Calculated properties

With LAK on r2SCAN geometries, we obtain for an O atom (bonded to 3 In; 3.25 Å from the defect) at interstitial H (charge -1; as a hydroxyl; nearest metals Ga at 2.4 Å, Zn at 2.5 Å, In at 3.1 Å, Ga at 3.4 Å and Zn at 3.6 Å) in low-density non-crystalline InGaZnO4 (mass density 5.53 g/cm³) (remark: such values missed their lab check; a learned potential made the glass; metals trap two of the electrons, and in HSE06 such forms are almost never as stable as charge +1; includes a lasting rearrangement of the glass; the sign means little, as η is near 1) an oxygen-17 quadrupolar coupling C_Q of 3.05 MHz. Calculations on Li_i in baddeleyite-type hafnium(IV) oxide (net spin 0 μB at charge +1 and 1 μB at charge 0) with r²SCAN (remark: one charge is never the lowest (negative U); the host also self-traps holes; such energies were too low in their lab check) yield a photon energy of vertical emission on hole capture at charge 0, if radiative of 3.74 eV. With ωB97M-V/C-PCM//B3LYP-D4, we obtain for Si-N bond breaking in silicon nitride (modeled by the cluster Si(NH2)3-NHSiH3) by an aqueous etchant of HF plus H3PO4 (3 further explicit waters, etchant at 1 mol/L, its parts already together, associative path) (remark: this method missed its lab check; the vibrations don't confirm a saddle) a first transition-state free energy referenced to the reactants at infinite separation (silicon–fluorine bond formation, 25 °C) of 26.4 kJ mol⁻¹. With HSE06 on r2SCAN geometries, we obtain for an O atom (bonded to 1 In, 1 Ga and 2 Zn; 3.00 Å from the defect) at an O vacancy (charge 0; the missing O was bonded to 1 In, 1 Ga and 1 Zn; nearest metals Zn at 1.5 Å, Ga at 1.7 Å, In at 2.1 Å, Ga at 2.9 Å and Zn at 3.5 Å) in amorphous multicomponent oxide with In, Ga and Zn cations in a mole ratio of 2:1:1 (remark: such values missed their lab check; a learned potential made the glass) an oxygen-17 quadrupolar coupling C_Q of 2.63 MHz. Calculations on the jump of one solute W atom into a neighboring Al vacancy in Al in Fm-3m (2.83 Å jump with fractional vector 0, 0.5, 0.5) with PBEsol + a wind-force scattering model (remark: the same calculation in r2SCAN missed its lab check) yield a K (= Z*_w·ρ, j ∥ jump direction, negative along the electron flow) of -1502 μΩ cm. With scalar-relativistic MP2, we obtain for a two-atom system of uncharged Ag and Ba in free space (lowest electronic state found, head-on collision, by centre-of-mass energy) (remark: not checked against measurements; less sure, as one determinant describes the pair poorly) a minimum interatomic separation R_min in a collision at 10 eV of 1.784 Å and a minimum interatomic separation R_min in a collision at 30 eV of 1.519 Å. With LDA + Landauer transport, we obtain for Mn substituting for Ni at the Σ3 (111)[1-10] symmetric tilt grain boundary in CsCl-type NiAl (3.52 solute atoms per nm²) (remark: the same calculation in r2SCAN missed its lab check on pure metals' clean boundaries; what a magnetic solute adds depends strongly on the functional; may not be converged) a specific resistance for spin-up electrons of 1.62 fΩ m² and a spin-down areal resistance of 3.12 fΩ m². With r2SCAN with half a core hole, we obtain for an O atom (neighbours Zn at 1.92 Å (which has 4 O), Zn at 1.99 Å (4 O), Zn at 2.13 Å (5 O), In at 2.18 Å (6 O)) in amorphous multicomponent oxide with In, Ga and Zn cations in a mole ratio of 5:1:6 (defect-free, quenched sample 2, 1 eV broadening, energy scale calibrated to ZnO's measured peak) (remark: not checked against measurements; a learned potential made the glass) an O K-edge XAS peak cross-section (1st of 3 peaks) of 1.35 Mb, a peak absorption cross section at the oxygen K edge (2nd peak out of 3) of 0.88 Mb and an O K-edge NEXAFS cross section at the 3rd of 3 maxima of 0.73 Mb. Calculations on the removal of one surface atom as H2O(g) on reconstructed fluorinated monoclinic ZrO2(-111) surface bearing F, after adsorption of 4.5 HF/nm² (1.33 nm² cell) with r2SCAN+rVV10 (remark: not checked against measurements; a rebuilt layer, which a real surface needn't reach; an upper bound) yield an energy of removal at the most favourable site found, using surface ligands where any are needed of 1.60 eV. Calculations on acetic acid adsorbed on W(110) (clean surface) (1.13 nm² cell) with r2SCAN+rVV10 (remark: the adsorbed molecule has a nearly broken bond) yield a molecular E_ads, negative for exothermic adsorption of -2.12 eV. With RPBE//rev-vdW-DF2, we obtain for the reaction AlH2(CH3)* → AlH2* + CH3* on Al-terminated RuAl(100) an energy barrier for the surface reaction from the adsorbed initial state of 1.25 eV and an energy of the activated complex relative to the reactant in the gas phase of -0.67 eV. With r2SCAN+rVV10, we obtain for the band of the antisymmetric deformation of CH3 bonded to Si (mixed with the umbrella of CH3 bonded to N; 6 modes per cell) at the reacting site after the step SiMe3(NMe2) → SiMe3* + NMe2* on clean p(2×2)-reconstructed Si(100) surface with asymmetric dimers (1.2 nm² cell) (remark: the product may have lower forms) an intensity-weighted mean harmonic frequency of 1433 cm^-1 and a ν̃_harm with H replaced by ²H of 1034 cm^-1. With r2SCAN+rVV10, we obtain for a C atom (bonded to H, N and C, and to N of the surface; one of 2 alike) of intact adsorbed pyridine on pristine β-Si3N4(0001) (coverage 0.67 per nm²) (remark: the surface is metastable, as it has a lower form) a C-H bond distance of 1.11 Å, a C-N bond distance of 1.48 Å, a C–C bond length of 1.51 Å, a C–N(surf) bond length of 1.48 Å and a height above the topmost non-hydrogen atom of the adsorbate-free surface of 0.2 Å. With ωB97M-V//ωB97X-D3(BJ), we obtain for the gas-phase dissociation COBr2⁻ → COBr⁻ (as loosely held pieces) + Br (remark: not checked against measurements) a D(0 K) of 0.65 eV. Calculations on W on B's site in BN in F-43m with DD-RSH-CAM yield a minimum W–N interatomic distance in charge state 0 of 1.84 Å, a W off-site displacement, q = 0 of 0.16 Å, a minimum W–N interatomic distance in charge state -1 of 1.84 Å and a W off-site displacement, q = -1 of 0.19 Å. With r2SCAN+rVV10, we obtain for alpha-cristobalite SiO2(101) bearing 4.9 × 10¹⁴ F atoms/cm², after subsequent adsorption of 3.7 × 10¹⁴ HF molecules/cm² (1.63 nm² cell) (remark: a rebuilt layer, which a real surface needn't reach) an average Bader atomic charge before the modification, for lifted surface O bonded to 1 of the added H of -1.68 e, a mean net Bader charge after modification, lifted surface O atoms bonded to 1 added H atoms of -1.46 e, an avg. O–Si backbond length, pre-modification (only bonds left intact, raised surface O with 1 added H attached) of 1.615 Å and a ⟨d(O–Si)⟩ after modification (unbroken back bonds, lifted surface O bound to 1 added H) of 1.600 Å. With transition-state theory on HSE06-D3(BJ)//r2SCAN+rVV10 (no better than guessing on published processes), we obtain for the initial uptake of HfCl4 after the inhibitor butylphosphonic acid (100 Pa; a layer with a one-molecule gap in each cell wherever it stays) on hydrogen-terminated silicon (100) (2×1, one hydrogen per dimer atom) compared to amorphous SiO2 with 4.1 OH groups per square nanometer (precursor at 10 Pa) (remark: r2SCAN+rVV10 missed its lab check on sticking probabilities; first steps on ideal surfaces, not a film's selectivity; one patch of a glass that a learned potential made; the limits are for a further step that takes 1 s or no time; the slab has a lower form; this approach missed its lab check on selectivity; uptake on SiO2 may be too high) a lower-limit uptake-rate ratio of hydrogen-passivated silicon to SiO2 at 150 °C (log10 scale) of -16.5, a lower-limit uptake-rate ratio of hydrogen-passivated silicon to SiO2 at 250 °C (log10 scale) of -14.2, a lower-limit uptake-rate ratio of hydrogen-passivated silicon to SiO2 at 350 °C (log10 scale) of -12.6, an upper bound on log10 of the ratio of the uptake rate on H-terminated Si to that on SiO2 at 150 °C of -10.7, an upper bound on log10 of the ratio of the uptake rate on H-terminated Si to that on SiO2 at 250 °C of -9.5 and an upper bound on log10 of the ratio of the uptake rate on H-terminated Si to that on SiO2 at 350 °C of -8.7. Calculations on the elementary step Si2* → 2Si* on the Ru(10-15) surface with harmonic transition-state theory on RPBE//rev-vdW-DF2 yield a base-10 logarithm of the per-site reverse rate constant in s⁻¹ at 300 °C and unit coverages of 4.4. With r2SCAN+rVV10, we obtain for the band of the skeletal bend at Sn bonded to two F and four O (mixed with the symmetric Sn-F stretch of F bonded to two Sn; 2 modes per cell) on fluorinated rutile SnO2(110), with 4.7 terminal F and 4.7 bridging F per nm² (1.3 nm² cell) (remark: such values missed their lab check in r2SCAN+rVV10) a harmonic vibrational frequency of the band's lowest mode of 442 cm^-1 and a highest harmonic frequency in the band of 458 cm^-1. With harmonic transition-state theory on optB88-vdW//rev-vdW-DF2, we obtain for the reaction SiH2Cl* → SiHCl* + H* on Si-terminated hexagonal MoSi2(10-11) (remark: the same calculation in rev-vdW-DF2 missed its lab check on barriers; a pose with a barely broken bond is lower; no saddle, as the path falls straight to the products) a log10 of the forward rate coefficient in s⁻¹ at 200 °C of 13.0, a log10 of the forward rate coefficient in s⁻¹ at 300 °C of 13.0 and a log10 of the forward rate coefficient in s⁻¹ at 400 °C of 12.9. With RPBE//rev-vdW-DF2, we obtain for the reaction Ta(N(CH3)2)4(NH)* → Ta(N(CH3)2)4* + NH* on N-terminated ε-TaN(10-11) (remark: no saddle was found on the path) an E_a along the proposed path (from the adsorbed reactant) of 0.40 eV. Calculations on Cd2AuAg in Fm-3m (r2SCAN structure) with HSE06 (remark: the lattice has imaginary phonons at 295 K in one or more functionals) yield an average Fermi velocity of 16.8 ×10⁵ m/s. Calculations on the gas-phase dissociative electron attachment e⁻ + BMe2(NSi2H6) → BMe(NSi2H6)⁻ (rearranged) + CH3 with r2SCAN-D4//ωB97X-D3(BJ) (remark: not checked against measurements) yield a thermochemical onset at 0 K of 1.95 eV. With CCSD(T)//ωB97X-D3(BJ), we obtain for Cl atom loss from gaseous AsCl2 to form AsCl (remark: not checked against measurements) an energy required to break the bond at T = 0 K of 3.07 eV. Calculations on CH3 adsorbed on N/Ti-terminated TiN(100) with rev-vdW-DF2 yield a smallest bond length between C of the adsorbate and Ti of the surface of 2.18 Å and an adsorbate C–H bond length of 1.10 Å. Calculations on a Si dangling bond (backed by three Si, a model of the Pb1 centre) near the interface of Si4O5N2 on Si(001) (1.0 Å into the Si from interface 2, total charge 0, reaction: among the atoms of Si-F + H2O, a step that breaks Si-F and Si-O and forms Si-O and Si-F) with r²SCAN (remark: one path at one site in one model; a more direct path may be much lower; not checked against measurements) yield a forward barrier height of 2.46 eV and a back-reaction barrier, E_b,rev of 1.64 eV. With PBE0-D3(BJ)//ωB97X-D3(BJ), we obtain for the gas-phase dissociative ionization e⁻ + IO → O + I⁺ + 2 e⁻ (remark: not checked against measurements) a thermochemical onset at 0 K of 12.65 eV. With LDA on r2SCAN+rVV10 geometries, we obtain for an unsupported w-AlN(0001) film (P6_3mc, 2 cation layers) (bare, faces named by its polarization as cut) (remark: not checked against measurements; the film left that phase as it relaxed, and what it became depends on the search) a slab energy in excess of the bulk crystal divided by the total area of both surfaces of 1.481 J m⁻², a formation energy E_f with respect to bulk wurtzite (P63mc) of 769.9 meV per cation and an electron potential energy in vacuum outside the positive polar surface minus that outside the negative one of 0.00 eV. Calculations on an added Au atom in a-Ni50Zr50 (relaxed from the largest voids, mean over sites) with PBEsol on r2SCAN geometries (remark: not checked against measurements; a learned potential made the glass; other atoms move most in some hops) yield a solution energy at the saddle point of the lowest-barrier hop, relative to bulk Au of 0.57 eV. With r2SCAN+rVV10, we obtain for a (110) superlattice of rutile TiO2 and SnO2 (1 and 1 cation planes in turn, stress-free) (remark: not checked against measurements) an energy with respect to 0.5 rutile TiO2 + 0.5 rutile SnO2 of 88.0 meV per formula unit. With RPBE on r2SCAN geometries, we obtain for an added Al atom in a-TiB2 (relaxed from the largest voids, mean over sites) (remark: the same calculation in r2SCAN missed its lab check; a learned potential made the glass; the glass settled further at some sites; other atoms move most in some hops; single hops understate the barrier to diffusion) a minimum single-hop barrier of 2.07 eV and a solution energy at the saddle point of the lowest-barrier hop, relative to bulk Al of 1.99 eV. Calculations on the gas-phase reaction Ge(OEt)4 + H2O → Ge(OH)(OEt)3 + EtOH with CCSD(T)//PBE0-D3(BJ) (remark: not checked against measurements) yield a reaction enthalpy ΔH_r at T = 298 K of 7.7 kJ mol⁻¹.